Computed values

[DFT-PBEsol] W4Os8GaSn3 in I4/mmm (remark: doubtful: the cell and its end members may not have kept one structure): mixing energy relative to WOs2Ga and WOs2Sn in the P4/mmm structure = 10.54 meV per atom